First-principles data

| crystal | symmetry | case | theory | remark | result |
|---|---|---|---|---|---|
| Zr3InN2 | P63/mmc | - | r2SCAN meta-GGA | - | DOS within ~0.4 eV of E_F 0.463 states/eV per atom |
| niobium monoxide | I-4m2 | - | HSE06 hybrid DFT | - | DOS within ~0.4 eV of E_F 0.522 states/eV per atom |
| SnSeO | P3m1 | - | rev-vdW-DF2 | - | DOS within ~0.4 eV of E_F 0.236 states/eV per atom |
| Mo2IrNiSi2 | F-43m | - | r2SCAN meta-GGA | - | DOS within ~0.4 eV of E_F 0.918 states/eV per atom |
| La4CuO7 | C2/m | at 10 GPa | GGA-PBEsol | - | DOS within ~0.4 eV of E_F 0.059 states/eV per atom |
| Sr2Mg2SiGe | Ima2 | - | GGA-PBEsol | - | DOS within ~0.4 eV of E_F 0.168 states/eV per atom; shear modulus (VRH average) 32.10 GPa; Hill Young's modulus E_H 77.38 GPa; highest zone-center phonon frequency of the computed cell 293.7 cm-1; configurational energy (P4mm ordering taken as zero) -0.040 meV/atom; polycrystalline Poisson's ratio ν (Hill average) 0.205 |
| HfTiVTa2C5 | Pm | - | DFT-LDA | - | DOS within ~0.4 eV of E_F 0.337 states/eV per atom |
| W4ReMo3Sn4 | Amm2 | (100) biaxial strain, ε = +0.75% | DFT-LDA | - | DOS within ~0.4 eV of E_F 0.442 states/eV per atom |
| In4Ga3P5Bi2 | R3m | - | optPBE-vdW | - | DOS within ~0.4 eV of E_F 0.382 states/eV per atom |
| Hf4CoP | P4/mcc | -0.75% uniaxial strain along [001] | GGA-PBEsol | - | DOS within ~0.4 eV of E_F 0.900 states/eV per atom; uniaxial tensile stress (negative in compression) -1.407 GPa |
| Zr3Co8In | P3m1 | FM ordering | HSE06 hybrid DFT | - | DOS within ~0.4 eV of E_F 0.387 states/eV per atom; DOS spin polarization near E_F 1.50 %; largest atomic spin magnetic moment 2.012 μB |
| TaNbW6 | P4/mmm | - | GGA-PBEsol | doubtful: it relaxed to a cell whose proportions differ from the given one's by over 8% | DOS within ~0.4 eV of E_F 0.402 states/eV per atom |
| Ga3Al3N4P2 | P3m1 | - | GGA-PBEsol | - | DOS within ~0.4 eV of E_F 0.074 states/eV per atom |
| BaAg2CuF8 | I-4 | at 5 GPa | r2SCAN meta-GGA | - | DOS within ~0.4 eV of E_F 0.246 states/eV per atom; DOS spin polarization near E_F 16.27 %; largest atomic spin magnetic moment 0.709 μB |
| MnFe4Pt2Ni | P2/m | ordered variant in P2/m | GGA-PBEsol | doubtful: it relaxed to a cell whose proportions differ from the given one's by over 8% | DOS within ~0.4 eV of E_F 1.163 states/eV per atom; DOS spin polarization near E_F -9.66 %; largest atomic spin magnetic moment 2.783 μB; configurational energy (Pmmm ordering taken as zero) 108.9 meV/atom |
| ZrMoSi | Pnma | (100) biaxial strain, ε = +2% | GGA-PBEsol | - | DOS within ~0.4 eV of E_F 0.491 states/eV per atom; strain-induced change in total energy 12.52 meV/atom; half-trace of the in-plane stress tensor (compression negative) 6.016 GPa |
| Sr2Ni2SnSi3 | Cm | -0.75% uniaxial strain along [100] | HISS | - | DOS within ~0.4 eV of E_F 0.290 states/eV per atom; strain-induced change in total energy 0.408 meV/atom; uniaxial tensile stress (negative in compression) -0.906 GPa |
| NbMo3S3Se5 | P3m1 | at 1 GPa | rev-vdW-DF2 | - | DOS within ~0.4 eV of E_F 0.250 states/eV per atom |
| Ca8CoNi3 | Pm | - | r2SCAN meta-GGA | - | DOS within ~0.4 eV of E_F 0.767 states/eV per atom; DOS spin polarization near E_F -6.19 %; largest atomic spin magnetic moment 1.646 μB |
| In3B5N6As2 | Pmm2 | - | rev-vdW-DF2 | - | DOS within ~0.4 eV of E_F 0.331 states/eV per atom |
| Sn2Cr3Te8 | C2/m | - | GGA-PBEsol | - | DOS within ~0.4 eV of E_F 0.457 states/eV per atom; DOS spin polarization near E_F 24.70 %; largest atomic spin magnetic moment 2.694 μB |
| InGaNAs | Pmm2 | - | r2SCAN meta-GGA | - | DOS within ~0.4 eV of E_F 0.121 states/eV per atom |
| HfW2VO8 | C222 | in the unit cell of HfTi2VO8 | r2SCAN meta-GGA | - | DOS within ~0.4 eV of E_F 0.505 states/eV per atom; DOS spin polarization near E_F -0.71 %; largest atomic spin magnetic moment 2.251 μB |
| TaSn4S7Se3 | P3m1 | - | vdW-DF | - | DOS within ~0.4 eV of E_F 0.178 states/eV per atom |
| Sn3Ge2Si | P3m1 | - | rMS-RPBEl | - | DOS within ~0.4 eV of E_F 0.133 states/eV per atom |
| Nb2FeNi9 | P4/mmm | in the unit cell of Zr2FeNi9 | r²SCAN+rVV10 | - | DOS within ~0.4 eV of E_F 1.088 states/eV per atom; DOS spin polarization near E_F -15.30 %; largest atomic spin magnetic moment 3.367 μB |
| Pb3RuFe2O9 | P4/mmm | - | r2SCAN meta-GGA | - | DOS within ~0.4 eV of E_F 0.257 states/eV per atom; DOS spin polarization near E_F 20.55 %; largest atomic spin magnetic moment 3.624 μB |
| NbSeS | P-3m1 | P-3m1 order with 12% unlike pairs | r²SCAN+D3(BJ) | - | DOS within ~0.4 eV of E_F 0.521 states/eV per atom; energy per atom referenced to the P-3m1-ordered phase with 25% unlike pairs -0.151 meV/atom |
| Ag4Ga4SeSTe6 | Pm | in the unit cell of In4Ga4SeSTe6 | r2SCAN meta-GGA | - | DOS within ~0.4 eV of E_F 0.288 states/eV per atom |
| Ti2PtSiGe | I4/m | - | HSE06 hybrid DFT | - | DOS within ~0.4 eV of E_F 0.412 states/eV per atom |
| Ge2BiO3 | C2/m | - | DFT-LDA | - | DOS within ~0.4 eV of E_F 0.201 states/eV per atom |
| Pt6Al8Si | R-3 | - | HSE06 hybrid DFT | - | DOS within ~0.4 eV of E_F 0.147 states/eV per atom |